In1 Mn1 V1 (I4mm) by MACE-MPA-0 (machine-learned potential) => bulk modulus B 106 GPa
Cd7 Mg1 S1 Se7 (P3m1) by PET-OMAD-S+D3(BJ) (machine-learned potential) => bulk modulus B 56 GPa